Sn2SSe2Te in Pm, No. 6, 2D form, 1 ML
functional: r2SCAN+D3(BJ)
average nearest-neighbor distance ⟨dNN⟩: 2.681 angstrom
thickness between the outermost atoms: 3.409 angstrom
lattice constant a: 3.869 angstrom
unit-cell edge length b: 6.636 angstrom

CsNiCl3-type CsCdBr3(10-10) slab, 19.8 Å thick film
functional: r2SCAN
average nearest-neighbor distance ⟨dNN⟩: 2.987 angstrom
extent of the slab's atomic coordinates along the surface normal: 17.93 angstrom
minimum interatomic distance: 2.762 angstrom

SrCa4S5(11-20) slab in R-3m, No. 166, 8.1 Å thick film
functional: PBEsol
average nearest-neighbor distance ⟨dNN⟩: 2.724 angstrom
extent of the slab's atomic coordinates along the surface normal: 6.175 angstrom
minimum interatomic distance: 2.681 angstrom

MoPb2(0001) slab in P6_422, No. 181, 10.1 Å thick film
functional: PBEsol
average nearest-neighbor distance ⟨dNN⟩: 2.724 angstrom
extent of the slab's atomic coordinates along the surface normal: 8.388 angstrom
minimum interatomic distance: 2.258 angstrom

Fe5Ni2(100) slab in C2/m, No. 12, 4.1 Å thick film
functional: PBEsol
average nearest-neighbor distance ⟨dNN⟩: 2.366 angstrom
extent of the slab's atomic coordinates along the surface normal: 3.041 angstrom
minimum interatomic distance: 2.303 angstrom

RuNiGeSi in P21, (001) surface, 9.4 Å film
functional: PBEsol
average nearest-neighbor distance ⟨dNN⟩: 2.355 angstrom
extent of the slab's atomic coordinates along the surface normal: 8.523 angstrom
minimum interatomic distance: 2.271 angstrom

LiFeAs(100) slab in P4/nmm, No. 129, 7.5 Å thick film
functional: PBEsol
remark: doubtful
average nearest-neighbor distance ⟨dNN⟩: 2.404 angstrom
extent of the slab's atomic coordinates along the surface normal: 5.767 angstrom
minimum interatomic distance: 2.254 angstrom

TaVN(100) slab in P4/nmm, No. 129, 7.7 Å thick film
functional: PBE
average nearest-neighbor distance ⟨dNN⟩: 2.069 angstrom
extent of the slab's atomic coordinates along the surface normal: 6.211 angstrom
minimum interatomic distance: 1.953 angstrom

CdPt3 in Pm-3m, (111) surface, 9.2 Å film
functional: PBEsol
average nearest-neighbor distance ⟨dNN⟩: 2.766 angstrom
extent of the slab's atomic coordinates along the surface normal: 7.415 angstrom
minimum interatomic distance: 2.751 angstrom

NaPb3 in Pm-3m, (111) surface, 14.0 Å film
functional: PBEsol
average nearest-neighbor distance ⟨dNN⟩: 3.350 angstrom
extent of the slab's atomic coordinates along the surface normal: 11.57 angstrom
minimum interatomic distance: 3.305 angstrom

Pd2LiBi(110) slab in Fm-3m, No. 225, 4.6 Å thick film
functional: PBEsol
average nearest-neighbor distance ⟨dNN⟩: 2.623 angstrom
extent of the slab's atomic coordinates along the surface normal: 2.750 angstrom
minimum interatomic distance: 2.582 angstrom

MgZnO2(010) slab in C2/m, No. 12, 7.5 Å thick film
functional: PBEsol
average nearest-neighbor distance ⟨dNN⟩: 2.037 angstrom
extent of the slab's atomic coordinates along the surface normal: 5.997 angstrom
minimum interatomic distance: 1.971 angstrom